r2SCAN+rVV10 gives BiCdNa in Pnma a −ε1/ε2 at 250 nm of 0.81.